Computed values

Within DD-RSH-CAM, interstitial F in rhombohedral LaAlO3 in R-3c is found to have a d_min(F–Al), q = +1 of 1.92 Å and a d_min(F–Al), q = -1 of 2.04 Å.